Computed values

At the MS2 level, GaAl5PAs5 in #156 shows a theoretical min. direct gap of 1.721 eV.
According to PBE0, Zn2SSe in #156 (uniaxial [0001] strain of +2.25%) has a theoretical min. direct gap of 3.171 eV.
According to r²SCAN+rVV10, SnGe4O9 in #5 has a theoretical min. direct gap of 3.896 eV.
According to DFT-HSE06, Y3Sc2InN6 in C2/m has a theoretical min. direct gap of 1.702 eV.